- Ga8TeSe3S4 (Pm), neutral selenium vacancy (site 1 of 3), 32-atom supercell, referenced to the pure elements: DFT-LDA (remark: doubtful: it includes the strain energy of another functional's geometry) energy of formation 3.04 eV